Computed values

formula & symmetry & case & functional & remark & result \\
\hline
SiC & F-43m, #216 & Sc substituting for Si at the Si core of a 30° Shockley partial, Burgers vector 1/6⟨112⟩, line along ⟨110⟩, glide plane (111), core structure: glide set, with its core atoms paired along the line, one defect per 12.3 Å of line & DFT (r2SCAN) & this method missed its lab check in Si & defect–dislocation binding energy at midgap E_F, q = +1 at the core and q = -1 in the bulk, positive for attraction 1.54 eV; defect–dislocation binding energy for q = 0, positive for attraction 1.62 eV; defect–dislocation binding energy for q = -1, positive for attraction 1.15 eV \\
zincblende Si0.5Ge0.5 & F-43m, #216 & H–Ga complex (H_{i}–Ga_{Si}), chemically ordered alloy, total spin moment of 1 μ_B in the -1 charge state and 0 μ_B in the -2 charge state, with the -1 state in a metastable geometry & DFT (r2SCAN) & one charge is never the lowest (negative U); the pair isn't bound at some charges; depends on the cell's size; such values missed their lab check & E_rel (q = -1, from the q = -2 geometry) 0.05 eV; Huang–Rhys factor for lattice relaxation after the charge-state change -2 → -1, evaluated in charge state -1 3.1; effective vibrational quantum ħΩ at charge -1 along the generalized coordinate Q between charge states -1 and -2 17 meV; E_rel (q = -2, from the q = -1 geometry) 0.08 eV; Huang–Rhys factor for lattice relaxation after the charge-state change -1 → -2, evaluated in charge state -2 4.1; effective vibrational quantum ħΩ at charge -2 along the generalized coordinate Q between charge states -1 and -2 20 meV \\
α-cristobalite SiO2(101) surface with 4.9 single silanol groups per nm² & - & band of the N-H stretch of hydrogen-bonded NH2 bonded to Mo (one mode per cell) at the reacting site after the step O-MoOCl3* + NH3 → O-MoOCl2(NH2)* + HCl (earlier: MoOCl4 binds at O-H and loses Cl as HCl), in-plane cell area of 1.6 nm² & DFT (PBEsol) & such values missed their lab check in r2SCAN+rVV10; the product may have lower forms & harmonic vibrational wavenumber ν̃ 3119 cm-1 \\
gas-phase protolysis Ni(EtCp)2 + N2H4 → Ni(NH2NH)(EtCp) + EtCpH & - & EtCpH: 1-ethylcyclopentadiene & ωB97X-D3(BJ) & - & S(TS) − S(separated reactants) at 298 K and 1 bar on the singlet spin surface -189.3 J/(mol K); ZPVE term in the enthalpy barrier for the singlet channel with respect to infinitely separated reactants -5.8 kJ/mol \\
CH3 adsorbed on Co/Si-terminated CoSi(100) precovered with 8.5 Cl per nm² & - & 1.17 nm² cell & r2SCAN+rVV10//rev-vdW-DF2 & the same calculation in rev-vdW-DF2 missed its lab check on clean surfaces; the surface itself rearranges; the slab's lower magnetic state isn't used & ΔE_ads (negative for stable adsorption) -1.08 eV; E_ads − E_ads(clean surface), positive if weaker 1.19 eV \\
amorphous In-Ga-Zn oxide (In:Ga:Zn = 3:1:1) & - & O atom (bonded to 3 In; 2.39 Å from the defect) at interstitial H (charge -1; as H on metal; nearest metals Zn at 1.9 Å, In at 1.9 Å, In at 2.1 Å, In at 3.1 Å and In at 3.2 Å) & DFT (r2SCAN) & not checked against measurements; a learned potential made the glass; usually not the lowest form at this charge; includes a lasting rearrangement of the glass; without the cell's charged background, about 0.2 eV higher per unit of positive charge; with the core hole its sign may differ & initial-state O 1s binding energy relative to the average for oxygen in the defect-free film -0.28 eV; initial-state ΔBE(O 1s) vs. the same atom without the defect -0.14 eV \\
MgO & - & vacancy–Na complex (V_{O}–Na_{Mg}), charge 0, spin 1/2, about C4v symmetry, nucleus: O with 6 Mg at 2.09 to 2.14 Å, 3.67 Å from the atom with the most spin, mean of 4 alike & r2SCAN on HSE06 geometries & - & atomic spin population (Voronoi partitioning) 0.021 electrons \\
SnZn2O4 & P4_122, #91 & Na-for-Sn substitution (Na_{Sn}) & hybrid DFT (HSE06) & the host's gap may be too narrow & (0/−1) CTL above the VBM 1.78 eV; (0/−1) CTL below the CBM 1.53 eV; (−1/−3) CTL above the VBM 2.10 eV; (−1/−3) CTL below the CBM 1.21 eV \\
interstitial O near the interface of SiO2 on 4H-SiC(11-20) & - & 3.5 Å into the amorphous SiO2 from interface 1, bonded to 1 O + 1 Si at charge +1, bonded to 2 Si at charge -2 & hybrid DFT (HSE06) & one site in one model; this method missed its lab check & isotropic O-17 hyperfine coupling constant of the atom with the largest spin density, charge state +1 -48.5 MHz \\
elementary step PFO* + * → PO* + F* on Pt(111) & - & - & harmonic transition-state theory on r2SCAN+rVV10//rev-vdW-DF2 & the same calculation in rev-vdW-DF2 missed its lab check on barriers & log₁₀ of the forward rate constant k_f (s⁻¹) at 200 °C 0.4; log₁₀ of the forward rate constant k_f (s⁻¹) at 300 °C 2.7; log₁₀ of the forward rate constant k_f (s⁻¹) at 400 °C 4.3; 300 °C reverse rate constant per site at unit coverages, log10(k/s⁻¹) 9.5 \\
RuSi & Pm-3m, #221 & under [211] uniaxial tensile stress & DFT (r2SCAN) & not checked against measurements; approximate; only a few wavevectors were tested & Cauchy stress at the first lattice instability (soft-phonon type) 15.2 GPa; tensile ε_eng at instability onset 7.1 % \\
RhSi & Pnma, #62 & Ta diffusion via vacancies, Rh-site species + V_Rh pair, cell setting with b < a < c & optB86b-vdW on r2SCAN geometries & the same calculation in r2SCAN missed its lab check; may not be converged with the cell's size; an upper bound & Q at fixed vacancy concentration 2.44 eV \\
GaN & - & Zn–Be complex (Zn_{Ga}–Be_{Ga}), total spin moment of 1 μB in the +1 charge state and 0 μB in the 0 charge state & hybrid DFT (HSE06) & one charge is never the lowest (negative U); from an extrapolated curve; such values missed their lab check & E_rel (q = +1, from the q = 0 geometry) 1.06 eV; Huang–Rhys factor for lattice relaxation after the charge-state change 0 → +1, evaluated in charge state +1 20 \\
hydroxyl-covered anatase TiO2(001) with a terminal OH density of 4.7 × 10¹⁴ cm⁻² & - & surface O atom (bonded to Ti, and to Al of the adsorbate; accepting an H bond from O; 0.1 Å below the adsorbate-free surface's top heavy atom) beside the adsorbed product of the step O-H* + AlMe3 → O-AlMe2* + CH4, surface coverage 0.78 nm⁻² & r2SCAN+rVV10 & the real surface's full reconstruction is left out; the product may have lower forms & d_O-Ti 1.77 Å; r(O_surf–Al_ads) 1.83 Å; hydrogen-bond distance to the H of the donor O–H group 1.58 Å \\
amorphous In-Zn mixed oxide with a molar In-to-Zn ratio of 1:5 & - & O atom (of a hydroxyl; neighbours Zn at 2.04 Å (which has 4 O), Zn at 2.05 Å (4 O), In at 2.14 Å (5 O); H at 0.979 Å; 0.98 Å from the defect) at interstitial H (charge +1; as a hydroxyl; nearest metals In at 2.5 Å, Zn at 2.5 Å, Zn at 2.6 Å, Zn at 2.8 Å and Zn at 2.8 Å) & DFT (r2SCAN) & such values missed their lab check; a learned potential made the glass; includes a lasting rearrangement of the glass & ¹⁷O quadrupolar coupling constant C_Q -5.23 MHz; electric-field-gradient (EFG) asymmetry η 0.62 \\
anion-doped polar o-HfO2 with 3.12% of the anion sites occupied by N and 1.56% of the O sites vacant as charge compensation & - & (001) film, biaxial misfit strain -2%, Hf32O61N2 computational cell, one domain, axis 1 longest, P defined relative to fluorite and pointing along axis 3 & r2SCAN+rVV10 & not checked against measurements & stiffness coefficient C11 477 GPa; stiffness coefficient C22 424 GPa; stiffness coefficient C33 450 GPa; stiffness coefficient C23 160 GPa; stiffness coefficient C13 148 GPa; stiffness coefficient C12 209 GPa \\
alpha-Al2O3 & R-3c & Y on Al's site next to a vacancy of O, charge +1, spin 1/2, about C1 symmetry, nucleus: O with 4 Al at 1.87 to 1.96 Å, 3.29 Å from the atom with the most spin & PBEsol on HSE06 geometries & - & ¹⁷O isotropic hyperfine coupling constant -30.2 MHz; anisotropic part b of the ¹⁷O hyperfine interaction (A∥ = a_iso + 2b) -5.88 MHz; quadrupolar coupling constant χ of oxygen-17 2.08 MHz; atomic spin population (Voronoi partitioning) 0.052 electrons \\
Cl-doped amorphous In-Ga-O (one Cl_O, In:Ga = 2:1) & - & averaged over sites & HISS & a learned potential made the glass; not checked against measurements; a lower hop is often missed; one hop doesn't show how mobile it is & lowest single-hop migration barrier of Cl, charge +1 1.73 eV \\
non-crystalline HfO2 carrying 6.7 OH per nm² of surface & - & C atom (in C7H12HfNO; bonded to 3 H and N; one of 2 alike) of the adsorbed product of the step O-Hf(C5H5)(NMe2)2* + H2O → O-Hf(C5H5)(NMe2)(OH)* + HNMe2 (earlier: HfCp(NMe2)3 binds at O-H and loses NMe2 as HNMe2), surface coverage 0.84 nm⁻² & r2SCAN+rVV10 & one small patch, and a learned potential made the glass; the product may have lower forms & d_min(C–H) 1.09 Å; largest bond length d(C–H) 1.10 Å; d_C-N 1.44 Å; vertical position with respect to the top non-H surface atom prior to adsorption 3.0 Å \\
amorphous In-Ga mixed oxide with a molar In-to-Ga ratio of 1:5 & - & O atom (bonded to 3 Ga; 3.29 Å from the defect) at interstitial H (charge -1; as H on metal; nearest metals Ga at 1.5 Å, In at 2.5 Å, Ga at 2.8 Å, Ga at 2.9 Å and Ga at 3.2 Å) & DFT (r2SCAN) & not checked against measurements; a learned potential made the glass; usually not the lowest form at this charge; without the cell's charged background, about 0.2 eV higher per unit of positive charge; with the core hole its sign may differ & initial-state O 1s binding energy relative to the average for oxygen in the defect-free film 0.43 eV; initial-state ΔBE(O 1s) vs. the same atom without the defect 0.10 eV \\
bare (110)-oriented tantalum surface & - & Si atom (in C3H9Si; bonded to 3 C, and to 3 Ta of the surface) of reacted SiHMe3 (split into C3H9Si (on Ta) and H (on Ta)), surface coverage 0.81 nm⁻² & r2SCAN on r2SCAN+rVV10 geometries & other products may be lower & atoms-in-molecules (AIM) charge on Si in the ground state 1.55 e; Bader charge of Si with the core hole (hole charge included) 0.74 e; gain in QTAIM electron population of the adsorbate due to the core hole (exaggerates the charge transfer) 0.80 \\
MoP & P-6m2 & dissolved Si, rich limits set by the pure elements or spontaneous vacancies, ignoring other compounds & PBEsol on r2SCAN geometries & the same calculation in r2SCAN missed its lab check; this route is in doubt & equilibrium activation energy for diffusion by the Mo vacancy mechanism, relative to its most stable site (Mo-rich limit) 10.17 eV; equilibrium activation energy Q for diffusion via Mo vacancies in the P-rich limit, measured from its lowest-energy site 5.59 eV \\
AlSb & F-43m, #216 & (110) cleavage, aluminum and antimony in the top layer of each fracture surface, split between planes spaced 2.18 Å apart & DFT (r2SCAN) & not checked against measurements & relaxed W_sep (1×1 cell, total for the two surfaces) 1.304 J/m2; rigid W_sep (both faces together, unrelaxed) 2.15 J/m2; peak tensile stress in unrelaxed cleavage 13.0 GPa; opening δ at σ_max 0.7 Å; unrelaxed work of separation per bond broken 1.81 eV \\
layered Ruddlesden-Popper perovskite Ba4Ti3O10 & - & (001) film, -2% biaxial strain, Fmm2 & r2SCAN+rVV10 & not checked against measurements & O weight at the valence band maximum (VBM) 0.99; normalised weight w_Ti at the conduction band edge 0.96 \\
amorphous In-Ga-Zn oxide (In:Ga:Zn = 1:1:2) & - & nearest metal to an H on metal at an O vacancy holding two H (charge 0) & HSE06 on r2SCAN geometries & such values missed their lab check, which had only other elements; a learned potential made the glass; some sites include a lasting rearrangement of the glass & mean abs(C_Q) of ¹¹⁵In over 7 sites where the atom is In 352 MHz; min abs(C_Q) for ¹¹⁵In over 7 sites where that atom is In 202 MHz; maximum magnitude of the ¹¹⁵In quadrupolar coupling constant C_Q over 7 In sites 529 MHz; ¹¹⁵In C_Q magnitude std. dev. (1σ, 7 In sites) 117 MHz \\
amorphous oxide with a metal composition of In:Ga:Zn = 3:2:1 & - & Ga atom (bonded to 4 O; 3.88 Å from the defect) at an O vacancy (charge +2; the missing O was bonded to 1 In, 1 Ga and 1 Zn; nearest metals In at 2.2 Å, Ga at 2.5 Å, Zn at 2.7 Å, Zn at 2.7 Å and In at 3.5 Å) & LAK on r2SCAN geometries & such values missed their lab check; a learned potential made the glass & ⁷¹Ga QCC (C_Q) -10.9 MHz \\
AlN(0001), with three F for every four top Al atoms & - & C atom (bonded to 3 H and Al) of intact adsorbed AlMe3, coverage 1.00 per nm² & HSE06 ΔSCF on r2SCAN+rVV10 geometries & not checked against measurements; the slab has an unscreened polarization field; a bond of the surface opens & C 1s binding energy shift relative to C bonded to 3 H and Al in gas-phase trimethylaluminum -0.20 eV \\
SnS-type single-layer SnGeSeTe (top sublayer Ge + Te, bottom sublayer Sn + Se) & - & nonpolar reference, at the polar phase's lattice & DFT (r2SCAN) & not checked against measurements & energy relative to the polar phase 180.87 meV per 4-atom cell \\
the reaction HCOOH* → COOH* + H* on Mo(110) precovered with 2.7 CH2CHCH2 per nm² & - & 1.12 nm² cell & harmonic transition-state theory on r2SCAN+rVV10//rev-vdW-DF2 & the same calculation in rev-vdW-DF2 missed its lab check on clean surfaces' barriers; the barrier may be far too high, as the path may not begin at the reactant's lowest pose & log₁₀ of the forward rate constant k_f (s⁻¹) at 200 °C 10.7; log₁₀ of the forward rate constant k_f (s⁻¹) at 300 °C 11.2; log₁₀ of the forward rate constant k_f (s⁻¹) at 400 °C 11.6 \\
gas-phase reaction [Ga(SiH3)3]2 → 2 Ga(SiH3)3 & - & - & a collision-limit estimate on PBE0-D3(BJ) & not checked against measurements & upper-limit estimate of log10(k_∞ / s⁻¹) at T = 200 °C 7.5; upper-limit estimate of log10(k_∞ / s⁻¹) at T = 300 °C 9.6; upper-limit estimate of log10(k_∞ / s⁻¹) at T = 400 °C 11.0 \\
ordered Hf0.5Zr0.5O2 & Pc, #7 & Ti–Sr complex (Ti_{Hf}–Sr_{Hf}), polar orthorhombic phase, Hf and Zr in alternate (001) planes, charge -1, spin 1/2, about C1 symmetry, nucleus: Zr with 7 O at 2.02 to 2.40 Å, 2.1 Å from the atom with the most spin & PBEsol on HSE06 geometries & this charge is never the stable one; the isotropic part lacks core polarization & ⁹¹Zr anisotropic hyperfine coupling constant b (A∥ = a + 2b) 0.54 MHz \\
reaction NiCpN* → NiN* + (Cp)* on Al-terminated Ni2Al3(10-11) & - & - & harmonic transition-state theory on RPBE//rev-vdW-DF2 & the surface itself rearranges; only an estimate, as no saddle converged; further bonds break past the saddle & log₁₀ of the forward rate constant k_f (s⁻¹) at 200 °C 2.4; log₁₀ of the forward rate constant k_f (s⁻¹) at 300 °C 4.2; log₁₀ of the forward rate constant k_f (s⁻¹) at 400 °C 5.5; 300 °C reverse rate constant per site at unit coverages, log10(k/s⁻¹) 10.4 \\